Relaxed structures from a DFT study of a vacancy of O in GeO2 (P3121)

They can include metastable forms and reference structures, such as a clean host or a free molecule. Learned potentials proposed many of the starting structures, and made any amorphous part.

A periodic cell (Ge42O83), relaxed in HSE06:
125
Lattice="-2.4936 4.3191 -11.3491 12.4682 -4.3191 0 -9.9746 -8.6383 0" pbc="T T T"
Ge -1.129 -1.953 -11.333
Ge 3.859 -1.957 -11.341
Ge 1.414 2.331 -11.287
Ge -3.62 2.364 -11.343
O -9.24 -4.764 -10.855
O -6.848 -0.498 -10.908
O 0.797 -4.755 -10.82
O -4.233 -4.725 -10.841
O -1.755 -0.416 -10.825
O 3.255 -0.418 -10.802
O 8.222 -0.421 -10.825
O 1.218 -7.369 -9.983
O -3.751 -7.328 -9.98
O -6.333 -3.075 -10.045
O -1.218 -3.02 -9.961
O 3.713 -3.024 -9.972
O -3.771 1.298 -9.974
O 1.278 1.307 -9.896
Ge 4.723 -4.353 -9.491
Ge -10.214 -4.341 -9.464
Ge -5.26 -4.322 -9.491
Ge -2.742 0.003 -9.45
Ge 7.234 0 -9.453
Ge -0.187 -4.318 -9.446
Ge 2.291 -0.019 -9.407
O -6.246 -5.653 -8.966
O -3.758 -1.313 -8.956
O -1.225 -5.613 -8.935
O 3.686 -5.63 -8.937
O 1.247 -1.308 -8.908
O 6.194 -1.286 -8.925
O -1.245 2.989 -8.93
O -1.742 -8.217 -8.09
O -9.217 -3.919 -8.1
O -4.296 -3.89 -8.106
O 0.8 -3.9 -8.069
O 5.738 -3.919 -8.141
O -1.747 0.404 -8.078
O 3.274 0.402 -8.033
Ge -6.102 -6.673 -7.563
Ge -1.118 -6.685 -7.567
Ge 3.844 -6.696 -7.568
Ge -3.648 -2.369 -7.578
Ge 6.325 -2.383 -7.576
Ge 1.369 -2.352 -7.519
Ge -1.125 1.937 -7.546
O -6.98 -2.593 -7.056
O 7.971 -2.624 -7.069
O -4.461 -6.894 -7.048
O 0.517 -6.929 -7.036
O -2.014 -2.623 -7.042
O 3 -2.497 -6.952
O 0.504 1.697 -7.002
O 0.484 -10.364 -6.197
O -6.969 -5.994 -6.217
O -1.967 -6.026 -6.195
O 3.001 -6.046 -6.19
O -4.494 -1.702 -6.209
O 0.476 -1.706 -6.175
O 5.512 -1.742 -6.174
Ge -8.593 -6.26 -5.657
Ge 1.361 -6.265 -5.664
Ge 6.339 -6.263 -5.68
Ge -3.608 -6.247 -5.675
Ge 8.815 -1.967 -5.696
Ge -1.168 -1.94 -5.682
Ge 3.882 -1.876 -5.582
O -1.784 -9.068 -5.186
O 3.23 -9.04 -5.165
O -4.223 -4.711 -5.155
O 0.748 -4.72 -5.16
O 5.717 -4.726 -5.163
O -1.8 -0.407 -5.173
O 3.428 -0.316 -4.961
O -8.677 -7.31 -4.28
O -3.747 -7.314 -4.304
O 1.227 -7.321 -4.286
O -6.245 -3 -4.302
O -1.261 -2.982 -4.289
O 3.731 -2.992 -4.251
O 8.669 -3.014 -4.308
Ge -2.74 -8.635 -3.799
Ge 2.249 -8.633 -3.785
Ge -5.226 -4.309 -3.784
Ge -0.222 -4.276 -3.782
Ge 4.75 -4.312 -3.775
Ge 9.693 -4.317 -3.789
Ge -7.495 -8.403 -3.579
O 1.231 -9.943 -3.276
O -6.267 -5.599 -3.297
O 3.728 -5.616 -3.258
O 8.687 -5.625 -3.255
O -1.235 -5.574 -3.241
O 6.188 -1.267 -3.233
O 1.463 -1.085 -3.06
O -1.708 -8.223 -2.461
O 0.807 -3.806 -2.461
O 3.234 -8.221 -2.407
O -4.227 -3.911 -2.414
O 5.762 -3.904 -2.414
O 10.693 -3.904 -2.424
Ge -6.245 -6.846 -2.057
Ge 1.349 -11.012 -1.908
Ge -1.151 -6.679 -1.898
Ge 3.856 -6.685 -1.89
Ge -3.619 -2.374 -1.887
Ge 6.368 -2.366 -1.888
Ge 1.434 -2.316 -1.841
O -4.605 -7.082 -1.461
O 2.981 -11.273 -1.378
O 5.495 -6.912 -1.367
O -1.974 -2.593 -1.375
O 8.011 -2.591 -1.383
O 0.472 -6.912 -1.333
O 3.051 -2.649 -1.299
O -6.999 -6.185 -0.61
O -2.118 -6.079 -0.585
O -4.446 -10.364 -0.499
O 0.52 -10.351 -0.526
O 7.997 -6.057 -0.506
O 2.996 -6.035 -0.522
O 0.524 -1.729 -0.477
Ge -3.765 -6.362 -0.103
Ge -1.118 -10.582 -0.001
Ge 3.848 -10.628 -0.011

A periodic cell (Ge42O83, charge +2), relaxed in HSE06:
125
Lattice="-2.4936 4.3191 -11.3491 12.4682 -4.3191 0 -9.9746 -8.6383 0" pbc="T T T"
Ge -3.703 -6.292 -11.282
Ge -3.618 2.41 -11.259
O -9.241 -4.709 -10.886
O 3.175 -0.42 -10.902
O -4.43 -4.787 -10.798
O 0.755 -4.677 -10.836
O -1.732 -0.372 -10.838
O -6.731 -0.326 -10.839
O 8.261 -0.361 -10.732
O -1.319 -3.029 -10.057
O 1.226 -7.274 -9.983
O -6.268 -2.886 -9.978
O -3.802 -7.318 -9.881
O 3.746 -2.954 -9.944
O -3.665 1.363 -9.867
O 1.243 1.366 -9.927
Ge 2.167 -0.084 -9.552
Ge -0.263 -4.29 -9.48
Ge -10.193 -4.238 -9.507
Ge -5.378 -4.269 -9.436
Ge 4.78 -4.255 -9.432
Ge -2.648 0.033 -9.414
Ge 7.234 0.039 -9.381
O -6.623 -5.426 -8.986
O 1.166 -1.365 -8.98
O -1.258 -5.613 -8.946
O 3.743 -5.555 -8.927
O -3.692 -1.259 -8.917
O 6.262 -1.306 -8.885
O -1.201 3.074 -8.949
O 3.07 0.516 -8.156
O -9.167 -3.868 -8.145
O -4.331 -3.91 -8.096
O 0.716 -3.915 -8.085
O 5.799 -3.9 -8.066
O -1.507 0.421 -8.127
O -1.842 -8.133 -7.954
Ge -7.261 -6.477 -7.803
Ge 3.911 -6.651 -7.593
Ge -1.079 -6.633 -7.554
Ge -3.628 -2.395 -7.598
Ge 1.378 -2.396 -7.578
Ge -0.963 1.989 -7.631
Ge 6.44 -2.378 -7.525
O 0.559 -6.936 -7.058
O -9.166 -6.627 -7.128
O -6.928 -2.62 -7.071
O -1.976 -2.628 -7.107
O 3.034 -2.573 -7.094
O 8.103 -2.6 -7.05
O 3.064 -6.076 -6.181
O -6.95 -5.995 -6.16
O -1.818 -5.815 -6.192
O -4.433 -1.753 -6.193
O 10.69 -1.837 -6.178
O 0.521 -1.734 -6.211
O 5.553 -1.741 -6.163
Ge 1.425 -6.301 -5.688
Ge 6.393 -6.303 -5.69
Ge -1.133 -1.97 -5.737
Ge 3.896 -1.977 -5.695
Ge 9.015 -2.03 -5.684
Ge -8.535 -6.175 -5.427
O 5.766 -4.778 -5.159
O 3.24 -0.455 -5.16
O -1.536 -9.125 -5.117
O 0.854 -4.742 -5.144
O -1.703 -0.453 -5.137
O 3.219 -9.008 -5.001
Ge -2.744 -5.915 -4.767
O -3.94 -4.694 -4.839
O -6.222 -3.096 -4.356
O -1.288 -3.093 -4.394
O -8.786 -7.424 -4.285
O -3.48 -7.388 -4.281
O 1.167 -7.323 -4.298
O 3.73 -3.059 -4.339
O 8.78 -3.071 -4.313
Ge -2.582 -8.804 -3.772
Ge 4.745 -4.367 -3.813
Ge 9.772 -4.381 -3.757
Ge -0.173 -4.28 -3.846
Ge 2.255 -0.092 -3.781
Ge 2.151 -8.604 -3.665
Ge -5.199 -4.303 -3.676
O -1.378 -5.644 -3.434
O -6.236 -5.653 -3.301
O 3.721 -5.671 -3.288
O -3.703 -1.382 -3.255
O 1.224 -1.392 -3.272
O 6.283 -1.38 -3.275
O 1.143 -9.933 -3.209
O -6.75 -8.257 -2.417
O -1.63 -8.296 -2.389
O 5.713 -3.965 -2.42
O 0.62 -3.933 -2.36
O 10.715 -3.929 -2.364
O 3.14 -8.198 -2.303
O -4.322 -3.881 -2.234
Ge -6.146 -6.71 -1.908
Ge -1.159 -6.722 -1.892
Ge 3.854 -6.673 -1.87
Ge 6.338 -2.444 -1.883
Ge 1.285 -11.006 -1.831
Ge 1.306 -2.398 -1.85
Ge -3.618 -2.346 -1.806
O 0.506 -6.76 -1.468
O 2.945 -11.194 -1.361
O 5.49 -6.96 -1.369
O -4.493 -6.886 -1.397
O 2.938 -2.685 -1.336
O 7.961 -2.664 -1.318
O -1.992 -2.596 -1.259
O -6.994 -6.03 -0.554
O -2.033 -5.964 -0.621
O 5.444 -1.741 -0.567
O 0.424 -10.341 -0.469
O 3.005 -5.971 -0.518
O 7.976 -5.934 -0.496
O 0.496 -1.679 -0.499
Ge 3.833 -10.537 -0.02
Ge 6.349 -6.277 -0.016
Ge -3.668 -6.188 -0.032
Ge 1.363 -6.224 -0.025
Ge 3.815 -1.945 -0.029

A periodic cell (Ge42O83, charge +1, net moment 1 μB), relaxed in HSE06:
125
Lattice="-2.4936 4.3191 -11.3491 12.4682 -4.3191 0 -9.9746 -8.6383 0" pbc="T T T"
Ge 1.377 -6.277 -11.336
Ge -3.596 -6.245 -11.343
Ge -6.131 -1.956 -11.328
Ge -3.61 2.421 -11.3
O -4.129 -4.654 -10.882
O 3.147 -0.456 -10.89
O -9.245 -4.782 -10.834
O 0.778 -4.733 -10.816
O -6.718 -0.418 -10.8
O -1.745 -0.386 -10.824
O 8.297 -0.355 -10.747
O -1.306 -3.056 -10.071
O 1.042 1.176 -10.091
O -3.73 -7.305 -9.977
O 1.251 -7.335 -9.957
O -6.174 -3.028 -9.962
O 3.715 -3.025 -9.987
O -3.734 1.356 -9.936
Ge -10.203 -4.327 -9.452
Ge -5.071 -4.284 -9.459
Ge -0.252 -4.312 -9.479
Ge 2.124 -0.085 -9.538
Ge 4.746 -4.308 -9.443
Ge -2.713 0.049 -9.441
Ge 7.239 0.041 -9.418
O 1.149 -1.414 -8.994
O -5.786 -5.748 -8.934
O -1.259 -5.629 -8.946
O 3.735 -5.623 -8.93
O 6.237 -1.288 -8.927
O -3.767 -1.236 -8.949
O -1.25 3.03 -8.886
O 3.019 0.551 -8.198
O -9.163 -3.916 -8.108
O 0.692 -3.927 -8.061
O 5.724 -3.888 -8.07
O -4.111 -3.843 -8.085
O -1.719 0.427 -8.062
O -1.859 -8.148 -7.968
Ge -7.164 -6.318 -8.024
Ge -1.096 -6.652 -7.555
Ge 3.91 -6.695 -7.573
Ge 1.362 -2.399 -7.575
Ge 6.356 -2.356 -7.558
Ge -3.576 -2.289 -7.577
Ge -1.119 1.963 -7.517
O 0.541 -6.951 -7.055
O -6.915 -2.607 -7.065
O 3.018 -2.589 -7.091
O -1.914 -2.469 -7.114
O 7.994 -2.625 -7.042
O 0.494 1.717 -6.927
O -7.015 -6.017 -6.264
O 0.502 -10.352 -6.159
O 3.052 -6.083 -6.183
O -1.84 -5.848 -6.185
O -4.424 -1.704 -6.172
O 0.569 -1.729 -6.17
O 5.503 -1.711 -6.182
Ge 1.415 -6.322 -5.686
Ge 6.401 -6.288 -5.682
Ge 3.855 -1.961 -5.692
Ge 8.846 -2.006 -5.662
Ge -1.092 -1.888 -5.707
Ge -8.591 -6.242 -5.561
O 0.834 -4.761 -5.153
O 5.763 -4.767 -5.151
O -1.747 -9.113 -5.121
O 3.228 -9.025 -5.089
O -1.693 -0.385 -5.102
O 3.226 -0.443 -5.144
Ge -2.77 -5.891 -4.763
O -3.933 -4.64 -4.842
O -1.289 -3.064 -4.411
O 1.18 -7.349 -4.3
O -6.216 -3.079 -4.345
O 3.718 -3.059 -4.343
O 8.695 -3.06 -4.284
O -8.71 -7.313 -4.204
O -3.559 -7.311 -4.206
Ge -0.189 -4.269 -3.865
Ge 4.748 -4.346 -3.803
Ge 2.255 -0.033 -3.768
Ge -2.697 -8.757 -3.724
Ge 2.205 -8.641 -3.739
Ge -5.199 -4.293 -3.668
Ge 9.738 -4.338 -3.748
O -1.392 -5.623 -3.434
O 1.214 -9.976 -3.252
O -6.187 -5.659 -3.265
O 3.724 -5.652 -3.284
O 8.736 -5.668 -3.254
O 1.177 -1.319 -3.286
O 6.173 -1.315 -3.185
O -6.718 -8.272 -2.397
O -1.634 -8.278 -2.417
O 3.165 -8.216 -2.353
O 0.62 -3.907 -2.393
O 5.735 -3.945 -2.421
O 10.708 -3.927 -2.362
O -4.311 -3.868 -2.232
Ge 1.381 -11.029 -1.872
Ge -6.115 -6.728 -1.883
Ge -1.158 -6.715 -1.891
Ge 3.852 -6.69 -1.891
Ge 1.305 -2.364 -1.903
Ge 6.326 -2.426 -1.834
Ge -3.627 -2.325 -1.815
O 0.507 -6.741 -1.476
O 2.96 -2.613 -1.465
O 3.02 -11.261 -1.354
O 5.493 -6.963 -1.392
O 7.983 -2.577 -1.35
O -4.474 -6.954 -1.347
O -1.982 -2.549 -1.317
O -2.031 -5.966 -0.615
O 0.538 -10.348 -0.517
O -6.959 -6.055 -0.52
O 3 -6.001 -0.535
O 7.968 -5.953 -0.483
O 5.44 -1.807 -0.474
O 0.52 -1.706 -0.504
Ge 6.329 -6.289 -0.015
Ge 1.362 -6.23 -0.02
Ge 3.77 -2.013 -0.046

A periodic cell (Ge42O83, charge +2), relaxed in HSE06:
125
Lattice="-2.4936 4.3191 -11.3491 12.4682 -4.3191 0 -9.9746 -8.6383 0" pbc="T T T"
Ge -1.366 -2.033 -11.346
Ge 3.834 -1.96 -11.259
Ge -6.207 -1.943 -11.341
Ge -3.554 -6.226 -11.23
O 0.77 -4.651 -10.987
O -1.837 -0.456 -10.854
O 3.166 -0.397 -10.876
O -4.239 -4.696 -10.803
O -9.277 -4.648 -10.826
O -6.82 -0.402 -10.826
O 8.196 -0.402 -10.846
O -1.426 -3.138 -9.982
O -6.307 -3.005 -9.963
O -3.782 1.336 -9.969
O 1.185 1.363 -9.993
O -3.674 -7.27 -9.854
O 1.283 -7.21 -9.892
O 3.787 -2.911 -9.807
Ge -2.773 0.026 -9.454
Ge 2.202 0.053 -9.483
Ge -5.26 -4.287 -9.441
Ge -0.286 -4.308 -9.449
Ge 4.759 -4.292 -9.39
Ge -10.171 -4.238 -9.382
Ge 7.285 0.003 -9.42
O -1.117 -5.728 -8.959
O -6.261 -5.618 -8.955
O 1.179 -1.265 -8.984
O 3.704 -5.56 -8.857
O -3.759 -1.298 -8.925
O 6.222 -1.269 -8.898
O -1.242 3.106 -8.903
O 0.828 -3.888 -8.209
O -1.649 -8.285 -8.07
O -4.264 -3.896 -8.069
O 5.809 -3.909 -8.061
O -1.712 0.444 -8.142
O 3.21 0.426 -8.117
O -9.141 -3.843 -8.04
Ge -6.136 -6.679 -7.58
Ge -3.579 -2.382 -7.572
Ge 6.407 -2.365 -7.564
Ge 1.356 -2.331 -7.623
Ge -1.083 1.964 -7.596
Ge -1.062 -6.75 -7.52
Ge 3.903 -6.615 -7.482
O -4.503 -6.963 -7.068
O -1.924 -2.64 -7.097
O 3.003 -2.561 -7.114
O 8.045 -2.619 -7.063
O 0.557 1.72 -7.091
O -6.908 -2.415 -6.983
O 0.559 -6.989 -6.95
O 0.585 -10.398 -6.178
O -2.003 -6.107 -6.205
O -6.968 -6.02 -6.198
O 0.53 -1.786 -6.2
O 3.047 -6.028 -6.084
O 5.532 -1.77 -6.145
O -4.343 -1.738 -6.148
Ge 3.811 -1.844 -5.775
Ge -3.648 -6.355 -5.685
Ge -8.607 -6.274 -5.688
Ge -1.114 -2.023 -5.678
Ge 8.927 -2.019 -5.691
Ge 1.407 -6.303 -5.588
Ge 6.479 -6.161 -5.624
O -1.709 -9.136 -5.157
O 3.211 -9.071 -5.155
O 6.083 -4.507 -5.177
O 3.192 -0.337 -5.212
O -4.216 -4.814 -5.126
O 0.716 -4.783 -5.128
O -1.7 -0.475 -5.15
O -3.853 -7.536 -4.388
O 3.875 -2.918 -4.374
O -8.796 -7.331 -4.31
O -1.299 -3.085 -4.31
O 8.732 -3.084 -4.326
O -6.205 -2.936 -4.292
O 1.342 -7.304 -4.156
Ge 5.479 -3.424 -4.01
Ge -2.793 -8.796 -3.862
Ge 2.253 -8.72 -3.753
Ge -0.296 -4.394 -3.763
Ge 9.747 -4.399 -3.801
Ge -5.245 -4.311 -3.814
Ge 2.196 -0.003 -3.807
O 6.316 -1.705 -3.351
O -1.318 -5.729 -3.296
O 8.683 -5.665 -3.285
O -6.294 -5.611 -3.328
O 1.224 -1.355 -3.322
O 1.175 -9.987 -3.249
O 3.343 -8.502 -2.399
O -1.977 -8.338 -2.399
O -6.773 -8.222 -2.444
O 10.675 -3.962 -2.389
O -4.296 -3.935 -2.401
O 0.699 -3.948 -2.4
O 5.734 -3.929 -2.365
Ge -6.15 -6.673 -1.964
Ge 1.309 -11.065 -1.887
Ge -1.297 -6.792 -1.918
Ge -3.679 -2.396 -1.898
Ge 1.319 -2.395 -1.921
Ge 6.391 -2.471 -1.644
O 0.324 -7.077 -1.35
O -4.546 -6.924 -1.374
O -2.051 -2.626 -1.353
O 2.968 -2.553 -1.386
O 2.941 -11.352 -1.335
O 8.032 -2.635 -1.214
O 5.369 -7.208 -1.054
Ge 3.719 -7.654 -0.972
O -7.037 -5.979 -0.613
O 7.886 -6.002 -0.587
O 0.465 -1.723 -0.559
O -4.537 -10.253 -0.51
O 0.546 -10.332 -0.497
O 2.806 -6.283 -0.492
O -2.081 -6.064 -0.548
Ge 3.859 -10.689 -0.041
Ge -1.169 -1.945 -0.018
Ge 3.772 -1.878 -0.005

A periodic cell (Ge42O83), relaxed in HSE06:
125
Lattice="-2.4936 4.3191 -11.3491 12.4682 -4.3191 0 -9.9746 -8.6383 0" pbc="T T T"
Ge -1.281 -1.955 -11.299
Ge 3.877 -1.964 -11.251
O 0.822 -4.615 -10.992
O 8.185 -0.397 -10.857
O -9.246 -4.714 -10.847
O -4.256 -4.709 -10.827
O -6.783 -0.395 -10.832
O -1.775 -0.395 -10.785
O 3.204 -0.431 -10.826
O -3.785 -7.314 -9.983
O -1.363 -3.091 -9.967
O -6.267 -2.984 -9.972
O -3.796 1.338 -9.975
O 1.23 1.334 -9.965
O 1.311 -7.233 -9.947
O 3.811 -2.941 -9.81
Ge -5.241 -4.289 -9.454
Ge 7.211 0.017 -9.47
Ge -10.173 -4.287 -9.442
Ge -0.218 -4.264 -9.449
Ge 4.8 -4.305 -9.384
Ge 2.251 0.033 -9.443
Ge -2.778 0.057 -9.416
O -1.051 -5.705 -9.028
O -6.258 -5.594 -8.933
O 3.747 -5.596 -8.897
O -3.762 -1.278 -8.922
O 1.261 -1.291 -8.902
O 6.217 -1.293 -8.924
O -1.267 3.092 -8.915
O 0.862 -3.884 -8.171
O -1.729 -8.215 -8.124
O -9.172 -3.89 -8.084
O -4.232 -3.878 -8.097
O 5.856 -3.922 -8.065
O 3.262 0.438 -8.092
O -1.749 0.476 -8.083
Ge -6.093 -6.668 -7.57
Ge -1.061 -6.715 -7.584
Ge -1.116 2.005 -7.556
Ge 3.917 -6.678 -7.536
Ge 1.463 -2.356 -7.534
Ge -3.643 -2.343 -7.54
Ge 6.375 -2.348 -7.534
O -4.449 -6.903 -7.074
O -1.98 -2.587 -7.074
O 8.04 -2.544 -7.069
O 0.528 1.744 -7.062
O 0.541 -7.004 -6.984
O -6.915 -2.579 -7.035
O 3.068 -2.647 -6.989
O -1.956 -5.991 -6.283
O 0.542 -10.327 -6.165
O 3.028 -6.074 -6.165
O -6.948 -6.031 -6.193
O 0.53 -1.767 -6.191
O -4.462 -1.682 -6.165
O 5.522 -1.704 -6.174
Ge -8.581 -6.291 -5.673
Ge -3.578 -6.266 -5.706
Ge -1.119 -1.971 -5.692
Ge 8.869 -1.94 -5.665
Ge 1.403 -6.311 -5.631
Ge 6.34 -6.167 -5.632
Ge 3.923 -2.056 -5.554
O 0.745 -4.777 -5.161
O -4.173 -4.724 -5.181
O 3.257 -0.468 -5.169
O -1.719 -0.431 -5.16
O 3.25 -9.083 -5.129
O -1.714 -9.046 -5.127
O 5.658 -4.703 -5.099
O -8.726 -7.369 -4.317
O -3.722 -7.329 -4.336
O -6.236 -3.021 -4.327
O -1.267 -3.044 -4.328
O 8.723 -3.032 -4.321
O 1.325 -7.317 -4.203
O 3.723 -3.039 -4.181
Ge -2.766 -8.675 -3.784
Ge 2.26 -8.704 -3.76
Ge 9.713 -4.358 -3.815
Ge -5.215 -4.317 -3.846
Ge -0.244 -4.337 -3.794
Ge 2.266 -0.054 -3.815
Ge 4.455 -4.672 -3.621
O -6.215 -5.658 -3.355
O 1.191 -9.976 -3.261
O 8.706 -5.674 -3.31
O -1.274 -5.646 -3.297
O 1.197 -1.304 -3.256
O 6.176 -1.319 -3.284
O 3.315 -8.467 -2.38
O -6.758 -8.235 -2.416
O -1.795 -8.234 -2.4
O 5.699 -4.007 -2.388
O 10.673 -3.951 -2.413
O -4.274 -3.934 -2.422
O 0.713 -3.919 -2.402
Ge -6.099 -6.698 -1.975
Ge 6.278 -2.472 -1.957
Ge 1.274 -11.048 -1.889
Ge -1.199 -6.691 -1.91
Ge -3.66 -2.393 -1.92
Ge 1.34 -2.377 -1.894
O -4.495 -6.921 -1.368
O -2.032 -2.624 -1.366
O 7.949 -2.583 -1.406
O 2.913 -11.304 -1.335
O 0.43 -6.936 -1.341
O 2.949 -2.629 -1.324
O 5.427 -7.222 -1.058
Ge 3.763 -7.595 -0.993
O -7.014 -5.981 -0.65
O -4.497 -10.358 -0.567
O 7.935 -6.028 -0.574
O 0.455 -10.348 -0.528
O -2.023 -5.999 -0.539
O 0.465 -1.716 -0.534
O 2.901 -6.229 -0.414
Ge 3.877 -10.662 -0.069
Ge -1.206 -10.58 -0.028
Ge -3.656 -6.245 0
Ge -1.173 -1.938 -0.018
Ge 3.859 -1.942 -0.014

A periodic cell (Ge42O83, charge +1, net moment 1 μB), relaxed in HSE06:
125
Lattice="-2.4936 4.3191 -11.3491 12.4682 -4.3191 0 -9.9746 -8.6383 0" pbc="T T T"
Ge 1.292 -6.301 -11.339
Ge -1.128 -1.951 -11.334
Ge 3.858 -1.954 -11.341
Ge -3.642 2.345 -11.336
Ge 1.417 2.353 -11.295
O -9.241 -4.744 -10.858
O -6.82 -0.48 -10.884
O -4.217 -4.727 -10.836
O 0.759 -4.743 -10.813
O -1.761 -0.412 -10.836
O 3.249 -0.417 -10.806
O 8.219 -0.429 -10.837
O 1.201 -7.372 -9.978
O -3.748 -7.33 -9.98
O -6.283 -3.067 -10.004
O -1.247 -3.009 -9.957
O 3.716 -3.022 -9.972
O -3.785 1.283 -9.964
O 1.264 1.309 -9.921
Ge -10.219 -4.339 -9.463
Ge -5.221 -4.337 -9.468
Ge 4.727 -4.339 -9.472
Ge -2.743 -0.008 -9.452
Ge 7.239 -0.002 -9.46
Ge -0.225 -4.309 -9.433
Ge 2.275 -0.015 -9.42
O -6.235 -5.652 -8.959
O -1.245 -5.619 -8.932
O 3.693 -5.631 -8.946
O -3.756 -1.325 -8.95
O 1.231 -1.301 -8.908
O 6.206 -1.297 -8.937
O -1.253 2.99 -8.942
O -1.735 -8.231 -8.095
O -9.222 -3.918 -8.098
O -4.257 -3.911 -8.084
O 0.77 -3.896 -8.063
O 5.743 -3.921 -8.12
O -1.743 0.398 -8.083
O 3.249 0.403 -8.036
Ge -6.094 -6.687 -7.57
Ge -1.113 -6.699 -7.57
Ge 3.843 -6.691 -7.572
Ge -3.628 -2.377 -7.569
Ge 6.359 -2.385 -7.589
Ge -1.14 1.938 -7.559
Ge 1.363 -2.354 -7.529
O -6.978 -2.59 -7.068
O 7.997 -2.624 -7.067
O -4.461 -6.928 -7.042
O 0.526 -6.931 -7.049
O -1.988 -2.615 -7.04
O 3.005 -2.541 -6.994
O 0.501 1.714 -7.021
O 0.498 -10.364 -6.193
O -1.958 -6.052 -6.189
O -6.956 -6.006 -6.21
O 3.004 -6.039 -6.193
O -4.483 -1.717 -6.201
O 0.51 -1.702 -6.154
O 5.532 -1.742 -6.189
Ge -3.598 -6.277 -5.679
Ge 1.362 -6.264 -5.675
Ge 6.339 -6.256 -5.697
Ge -8.603 -6.192 -5.713
Ge 8.83 -1.968 -5.685
Ge -1.148 -1.941 -5.675
Ge 3.909 -1.955 -5.636
O -1.772 -9.07 -5.173
O 3.24 -9 -5.159
O -4.214 -4.731 -5.175
O 0.745 -4.721 -5.172
O 5.722 -4.726 -5.156
O -1.77 -0.405 -5.164
O 3.388 -0.37 -5.044
O -8.702 -7.259 -4.303
O -3.754 -7.325 -4.295
O 1.218 -7.312 -4.288
O -6.261 -3.016 -4.329
O -1.245 -2.98 -4.28
O 3.735 -3.002 -4.262
O 8.677 -3.025 -4.306
Ge -2.734 -8.641 -3.79
Ge 2.24 -8.616 -3.777
Ge -5.208 -4.292 -3.826
Ge -0.224 -4.294 -3.791
Ge 4.755 -4.324 -3.763
Ge 9.7 -4.328 -3.791
Ge 2.293 0.098 -3.803
O 1.239 -9.948 -3.289
O -6.27 -5.612 -3.318
O 8.699 -5.648 -3.267
O -1.243 -5.583 -3.243
O 3.726 -5.62 -3.25
O 6.187 -1.27 -3.232
O 1.354 -1.11 -3.051
O 0.821 -3.843 -2.468
O -1.723 -8.221 -2.437
O 3.235 -8.223 -2.402
O -4.262 -3.922 -2.416
O 5.756 -3.904 -2.401
O 10.705 -3.912 -2.429
Ge 1.346 -11.014 -1.918
Ge -1.123 -6.685 -1.901
Ge 3.855 -6.686 -1.878
Ge -6.137 -6.625 -1.93
Ge -3.626 -2.385 -1.889
Ge 6.372 -2.365 -1.885
Ge 1.412 -2.364 -1.812
O 2.992 -11.261 -1.395
O -4.538 -7.003 -1.409
O 0.504 -6.919 -1.353
O 5.495 -6.927 -1.362
O -1.985 -2.624 -1.371
O 8.016 -2.589 -1.384
O 3.058 -2.593 -1.335
O -2.041 -6.057 -0.558
O 0.53 -10.359 -0.528
O -4.443 -10.348 -0.501
O -7.025 -6.132 -0.546
O 7.993 -6.059 -0.513
O 3.003 -6.032 -0.508
O 0.509 -1.752 -0.469
Ge -1.11 -10.587 -0.002
Ge -3.661 -6.325 -0.02
